Computed values

[r²SCAN+rVV10] amorphous Si2N2O with 1.7 NH2, 3.4 OH and 3.4 NH per nm², etch step (*NH)2(*O)SiF + HF(g) → (*NH)(*O)SiF2 + *NH2 (HF breaking the Si-N back bond), at the Si that starts bonded to F at 1.59, O at 1.64, N at 1.69 and N at 1.71 Å, whose 1.71 Å bond breaks, 1.18 nm² cell (remark: not checked against measurements; one patch of a glass that a learned potential made; one site of one small amorphous model; the surface is metastable, as it has a lower form): ΔE_ads prior to reaction (< 0 when bound) = -0.99 eV
[G0W0@ωB97X-D3(BJ)//ωB97X-D3(BJ)] gaseous Al(tBu)3, name: tris(tert-butyl)aluminium (remark: not checked against measurements): electron binding energy of occupied level 14, numbered downward from the highest with degenerate levels taken together = 22.0 eV, electron binding energy of occupied level 15, numbered downward from the highest with degenerate levels taken together = 24.9 eV
[r2SCAN] aluminum nitride (AlN), Zr–C complex (ZrAl–CN), charge 0, atom: C with 3 Al at 1.92 Å and 1 Zr at 2.04 Å, part of the defect: QTAIM atomic charge of C in the ground state = -2.60 e
[HISS] O at an interstitial site near the interface between (001)-oriented bixbyite In₂O₃ and an amorphous Al₂O₃ overlayer, 2.7 Å into the amorphous Al₂O₃ layer from interface #2, charge-+2 geometry bonded to 1 Al + 1 In + 1 O, charge--2 geometry bonded to 2 Al + 2 In (remark: one site in one model; a metastable level in HSE06; its depth differs with its charge; the same calculation in HSE06 missed its lab check): +1/0 ionization level above the VBM of bixbyite In₂O₃ = 1.50 eV
[PBEsol ΔSCF on r²SCAN+rVV10 geometries] bare W(110) surface, Al atom (bonded to 4 W of the surface) of the adsorbed product of the step AlMe* → Al* + Me* (earlier: AlMe3 monomer dissociates at its bond to Me, then the fragment gives Me to the face), coverage 0.88 × 10¹⁴ cm⁻² (remark: not checked against measurements; the product may have lower forms): core-level Al 2p3/2 binding-energy shift (relative to Al bonded to 3 C in gaseous AlMe3, after adding the adsorbate-free surface's work function) = -2.57 eV
[r2SCAN] diffusion of the pair of substitutional Cl and a vacancy on Ni sites along the Σ5 (310)[001] symmetric tilt grain boundary in CsCl-type NiAl (remark: not checked against measurements; a lower path may exist): migration activation energy Ea,m parallel to [001] = 1.73 eV, migration activation energy Ea,m parallel to [13̄0] = 3.72 eV, lowest activation energy for migration along the boundary minus that in the bulk = -1.29 eV, migration barrier in the easiest direction minus the bulk's, plus the segregation energy = -3.56 eV
[PBEsol] hydroxylated monoclinic HfO2(-111), with 2.3 terminal OH and 2.3 bridging OH per nm², band of the Mo-O stretch of O bonded to Mo (the lower in wavenumber of 2 such; one mode per cell) at the reacting site after the step O-H* + MoOCl4 → O-MoOCl3* + HCl, 1.3 nm² cell (remark: other bonds also changed, which the equation doesn't show; the product may have lower forms): mean bond distance of the stretching bonds = 1.720 Å
[optB88-vdW//rev-vdW-DF2] SiH2Cl2 adsorbed on Ni-terminated δ-Ni2Si(100) (axes b < a < c) precovered with 22.9 Ni per nm², slab area 1.05 × 10⁻¹⁴ cm² per cell (remark: the same calculation in rev-vdW-DF2 missed its lab check on clean surfaces; an adsorbed state may be short-lived; it may split as it lands; it binds differently on the clean surface): E_ads − E_ads(clean surface), positive if weaker = 0.71 eV
[r2SCAN] amorphous phase of In-Ga-Zn-O with 1:4:1 cation stoichiometry, O atom (bonded to 1 In and 2 Ga; 2.61 Å from the defect) at an O vacancy holding two H (charge +2; as one H on metal and a hydroxyl; the missing O was bonded to 2 Ga and 1 Zn; nearest metals Ga at 1.9 Å, Ga at 2.2 Å, Zn at 2.6 Å, Ga at 3.0 Å and Ga at 3.6 Å) (remark: such values missed their lab check; a learned potential made the glass): NQCC C_Q for ¹⁷O = 5.18 MHz, EFG asymmetry parameter η = 0.52
[DD-r²SCAN] 4H-SiC (P63mc), Si on C's site next to Si on C's site, in its lowest form at each charge (remark: not checked against measurements): lowest principal elastic dipole moment at charge 0 (positive sign: defect expands the lattice) = 41.4 eV, second-largest principal component of the elastic dipole tensor for charge state 0 (positive if the defect expands the lattice) = 46.8 eV, elastic dipole tensor, max. principal value (q = 0, > 0 for expansion) = 47.9 eV
[rev-vdW-DF2] solid Fe(C6H4N)(C5H5) (C6H4N has SMILES [N-]=C=C1C=CC=C1), molecular crystal, space group P212121, 4 formula units per primitive cell: mass density = 1.650 g/cm³, minimum lattice parameter, min(a, b, c) = 7.520 Å, second-shortest cell length = 10.263 Å, maximum lattice parameter, max(a, b, c) = 11.007 Å, Γ-point frequency of the lowest optical branch = 39 cm-1
[r2SCAN] β-Ga₂O₃, Zn–N complex (ZnGa–NO), charge +3, at a 4-fold site of Ga and a 3-fold site of O, C1 but nearly Cs symmetry, local vibrational mode: the 2nd highest of 2, an asymmetric O-N-O stretch (remark: may lie within the host's longitudinal optical band): mode kinetic energy fraction on the defect N = 0.47, mode kinetic energy fraction on O at 1.38 Å from the defect N atom (higher value of 2 such neighbors) = 0.16, fraction of the mode's kinetic energy on an O atom 1.38 Å from the defect's N (smaller fraction of 2 such atoms) = 0.15, kinetic energy fraction of the mode localized on an O atom near the defect = 0.07